Simulation summary

crystal	case	functional	work function Φ [eV]
TiAg2Al	(110) film, about 8 Å thick	WC	4.26